Mo-Al compound MoAl7 [#10] by PET-OMAD-S (machine-learned potential) => minimum optical phonon frequency ω_min at the Γ point (imaginary modes negative) 101.1 1/cm
silver cadmium tin sulfide (Ag2CdSnS4) [#6] by DFT-LDA => minimum optical phonon frequency ω_min at the Γ point (imaginary modes negative) 24.25 1/cm
SrCaIr2Fe2Si4 [C222], on the lattice of SrCaIr2Fe2Ge4 by DFT (PBEsol) => minimum optical phonon frequency ω_min at the Γ point (imaginary modes negative) 103.0 1/cm
Cu2GeCl6 [#148] by r²SCAN+D3(BJ) => minimum optical phonon frequency ω_min at the Γ point (imaginary modes negative) 50.99 1/cm